Simulation summary

According to a learned potential, on slabs that it relaxed and DFT didn't, Cu2KAsSe4 [#121] has a ⟨γ⟩_Wulff (MLIP-relaxed slabs, not DFT-relaxed) of 0.24 J/m^2, a surface area share of the dominant form in the equilibrium morphology (slabs relaxed by ML potential, not DFT) of 49 %, a Wulff shape flatness (MLIP-relaxed slabs, no DFT relaxation) of 1, an elongation of the equilibrium crystal shape from slabs relaxed with a machine-learned potential rather than DFT of 1.34 and a sphericity of the equilibrium crystal shape from slabs relaxed with a machine-learning potential rather than DFT of 0.88.
According to a learned potential, on slabs that it relaxed and DFT didn't, CsIn2Te4 [I422] has a ⟨γ⟩_Wulff (MLIP-relaxed slabs, not DFT-relaxed) of 0.10 J/m^2, a surface area share of the dominant form in the equilibrium morphology (slabs relaxed by ML potential, not DFT) of 98 %, a Wulff shape flatness (MLIP-relaxed slabs, no DFT relaxation) of 1, an elongation of the equilibrium crystal shape from slabs relaxed with a machine-learned potential rather than DFT of 1.7 and a sphericity of the equilibrium crystal shape from slabs relaxed with a machine-learning potential rather than DFT of 0.80.